First-principles data

When the gas-phase reaction [Ca(NEt2)2]2 → 2 Ca(NEt2)2 is calculated with a collision-limit estimate on ωB97M(2)//PBE0-D3(BJ) (remark: not checked against measurements), the common logarithm of an upper bound on the high-pressure-limit rate constant in s⁻¹ at 200 °C is -4.5, the common logarithm of an upper bound on the high-pressure-limit rate constant in s⁻¹ at 300 °C is -0.1 and the common logarithm of an upper bound on the high-pressure-limit rate constant in s⁻¹ at 400 °C is 3.0.
We ran r²SCAN-D4//ωB97X-D3(BJ) on the process TiCl<sub>3</sub>Br(g) + e⁻ → TiCl<sub>3</sub>(g) + Br⁺(g) + 2e⁻ (remark: not checked against measurements) and found that its thermochemical reaction threshold ΔE(0 K) is 15.33 eV.
We ran a collision-limit estimate on CCSD(T)//PBE0-D3(BJ) on the gas-phase reaction AlCl3(PMe3) → AlCl3 + PMe3 (remark: not checked against measurements) and found that its common logarithm of an upper bound on the high-pressure-limit rate constant in s⁻¹ at 200 °C is 2.2, its common logarithm of an upper bound on the high-pressure-limit rate constant in s⁻¹ at 300 °C is 5.0 and its common logarithm of an upper bound on the high-pressure-limit rate constant in s⁻¹ at 400 °C is 7.0.
When a Hf atom (bonded to 4 F, and to N of the surface) of intact adsorbed HfF4 on bare TiN(100) (coverage 0.86 per nm²) is calculated with RPBE ΔSCF on r²SCAN+rVV10 geometries (remark: its lab check passed, but had no case like this; its calibration, in a metal, may not carry over; less sure for a transition metal in a compound), the hafnium 4f7/2 electron binding energy below the Fermi level after calibration against a single experimental peak is 16.36 eV.